GGA-PBEsol run on Al2Ga5N7 in Imm2, Imm2 ordered phase, 43% dissimilar pairs finished: E_rel (reference: Imm2 ordering, 29% unlike pairs) = -0.693 meV/atom